DFT results

HSE06 run on As2Ga3GeSb [Imm2] finished: calculated smallest direct band-gap energy E_g,dir = 0.85 eV
r²SCAN, from the Fermi surface run on Te3Y [Cmcm] finished: average plasma frequency = 5.89 eV
r²SCAN+rVV10 run on AsO12Sb3Tl2(0001) [P312] (remark: perhaps lowered by a distortion) finished: surface energy = 0.25 J/m^2
r2SCAN run on CoGaO3 [C2/m] finished: G-modulus = 89 GPa, E = 232 GPa
r2SCAN run on B8Ta3Ti [P6/mmm] finished: G-modulus = 234 GPa, E = 559 GPa
r²SCAN+rVV10 run on AgLiMgSi [F-43m] finished: volume = 15.6 Å3/atom
HSE06 run on Al3ILi4Te6 [R3], temperature: 300 finished: BTE-calculated κ_latt in the direction of easiest heat flow at room temperature (DFT-HSE06) = 4.41 W/(m K), average lattice thermal conductivity without isotope scattering at room temperature from the Boltzmann transport equation using HSE06 = 4.18 W/(m K), 4ph share of heat-carrying phonon scattering at room temperature in HSE06 = 16 %, phonon mean free path at 50% cumulative lattice thermal conductivity at room temperature (BTE, HSE06) = 160.7 nm, κ_ph(300 K) along a from HSE06 Boltzmann transport calculations = 3.95 W/(m K), HSE06-BTE κ_l ∥ b at room temperature = 3.95 W/(m K)
Boltzmann equation in PET-MAD, on a structure that the potential relaxed and DFT didn't run on Al2As4SiZn [I-42m], temperature: 300 finished: MLIP-BTE fraction of phonon thermal conductivity arising from intermode tunneling at room temperature = 0.33 %, MLIP-BTE ratio of four-phonon to total scattering for heat-conducting modes at room temperature = 11.2 %, Λ_50 at room temperature (phonon BTE, MLIP) = 310.4 nm, κ_lat (a axis, 300 K, MLIP-BTE) = 33.01 W/(m K), κ_ph,b (300 K, MLIP + BTE) = 33.01 W/(m K), lattice thermal conductivity κ_L in the c direction at room temperature from the phonon BTE with a machine learning interatomic potential = 31.62 W/(m K)
r²SCAN+rVV10 run on NbI3 [Pmmn], (010) surface finished: surface energy = 0.14 J/m^2
HSE06 with spin-orbit coupling run on BiZn(OH)Te2·5H2O [Cm] finished: fraction of the CBM spin texture along a single axis (HSE06) = 57 %, CBM spin splitting (HSE06) = 81 meV, HSE06+SOC band gap = 0.70 eV, VBM spin splitting (HSE06) = 184 meV, linear-in-k spin-splitting parameter of the conduction band edge from HSE06 = 1.35 eV Å, overall single-axis fraction of the CBM spin texture (HSE06) = 57 %
r²SCAN, with independent particles run on LaRu3B2 [P6/mmm] finished: k_film(365 nm) = 2.80, 365 nm refractive index (RI) of the film = 3.25
Boltzmann equation in the hybrid HSE06 run on GeLu2O5 [C2/c] finished: ratio of coherences' conductivity κ_C to total lattice thermal conductivity at room temperature (Boltzmann equation, HSE06) = 12.84 %, ratio of maximum to minimum directional lattice thermal conductivity at room temperature from the Boltzmann transport equation with HSE06 = 1.38, HSE06 Boltzmann-transport lattice thermal conductivity κ_l along the poorest-conducting direction at room temperature = 2.67 W/(m K), mean relative phonon linewidth at room temperature (BTE, HSE06) = 2.22 %, directionally averaged HSE06 κ_L at room temperature = 3.15 W/(m K)
PBEsol run on O7Sc8 [Fm-3m] finished: electron-phonon-coupling-weighted log-average phonon energy = 30.7 meV, λ_L (clean limit) = 74 nm, ξ_clean = 13 nm, Fermi-surface variation of the superconducting energy gap Δ = 29 %, twice the first moment of the Eliashberg function α²F(ω) = 1069 meV²
r2SCAN run on La2NiTe6 [Amm2] finished: intermediate plasma frequency ω_p normalized to the smallest ω_p = 11.9
r2SCAN run on CoNi3P8(02-21) [R-3], non-spin-polarized finished: WF = 5.11 eV
HSE06 run on CdI2TeZn [Imm2] finished: calculated band-gap energy = 2.59 eV
r2SCAN run on O12W3Y2 [Pba2] finished: ΔE_f = -2.85 eV atom⁻¹ [observed: O12W3Y2 (Pbcn): formation enthalpy -4740 kJ/mol]
HSE06 run on O6RbTe2 [R-3m] finished: calculated smallest direct band-gap energy E_g,dir = 1.72 eV
r2SCAN run on ZnBe2Te3 [P63mc] finished: volume = 24.6 Å3/atom
PBEsol run on InN2ThY2(10-11) [P63/mmc] finished: surface energy = 1.37 J/m^2
DD-r²SCANH with spin-orbit coupling run on BeLiSb [F-43m] finished: DD-r2SCANH minimum direct gap minus fundamental gap = 1.00 eV
r²SCAN+U run on Nb6O11V3 [C2/m] finished: G-modulus = 109 GPa, E = 271 GPa
PBEsol+DMFT at 600 K with no U on the anions, paramagnetic, at long wavelengths run on Fe2O7Pt2 [P-1], double counting: following, bands: pbesol, kelvin: 600, wavelength: 633 finished: DMFT refractive index n in the long-wavelength limit = 3.00
r²SCAN+rVV10 run on InPS2Se2 [P-4] finished: G-modulus = 14 GPa, E = 35 GPa